First-principles data

Calculations on substitutional N on one Si site 4.4 Å below the Si-terminated (112) surface of tetragonal MoSi2 (nitrogen relaxes away from the ideal site) with rev-vdW-DF2 yield a h_N above the clean-surface top atomic plane of -4.88 Å, an off-centre displacement of the nitrogen atom of 0.95 Å, a N–Si NN distance of 1.82 Å, a N–Mo NN distance of 2.22 Å, a Bader effective charge of N of -1.56 e and a largest shift in a host atom's position of 0.19 Å.